{"compound": "Rb3Cd2SbO6", "space_group": "C2/m", "method": "r2SCAN meta-GGA", "mean Bader charge (Rb) [e]": 0.83, "mean Bader charge (Cd) [e]": 1.25, "mean Bader charge (Sb) [e]": 2.92, "mean Bader charge (O) [e]": -1.32}
{"compound": "monoclinic RhCr2Ag2S6", "space_group": "No. 12", "method": "r2SCAN meta-GGA", "elastic constant (C46) [GPa]": 0.7}
{"compound": "Ti10Ga3As3", "space_group": "P-62m", "method": "r2SCAN meta-GGA", "volume [Å³/atom]": 16.0}
{"compound": "La8RuIr2Pd", "space_group": "P2/m", "method": "r2SCAN meta-GGA", "mean Bader charge (La) [e]": 1.08, "mean Bader charge (Ru) [e]": -2.13, "mean Bader charge (Ir) [e]": -2.28, "mean Bader charge (Pd) [e]": -1.93}
{"compound": "monoclinic C6H8Br2Cl4N4Pd", "space_group": "No. 15", "method": "r²SCAN+rVV10 shifted to the HSE06 gap", "refractive index at long wavelengths": 1.76, "electronic permittivity": 3.11, "refractive index at 589 nm": 1.80, "birefringence at long wavelengths": 0.219, "birefringence at 589 nm": 0.246, "Abbe number": 27}
{"compound": "monoclinic ErNaCl4", "space_group": "No. 13", "method": "r²SCAN+rVV10", "elastic constant (C44) [GPa]": 11.4, "elastic constant (C55) [GPa]": 11.9, "elastic constant (C66) [GPa]": 15.0, "elastic constant (C15) [GPa]": 4.4, "elastic constant (C25) [GPa]": -0.9, "elastic constant (C35) [GPa]": 6.9}
{"compound": "orthorhombic AuRhZr2", "space_group": "No. 38", "method": "r2SCAN meta-GGA", "absorption of a small sphere in water (400 to 700 nm) [μm²/μm³]": 14, "absorption of a small sphere in water (700 to 1350 nm) [μm²/μm³]": 5.0}
{"compound": "YPt3", "space_group": "P63/mmc", "method": "r2SCAN meta-GGA", "colour CIELAB (L*)": 78, "colour CIELAB (a*)": 0.00, "colour CIELAB (b*)": -7, "colour CIELAB (C*)": 7}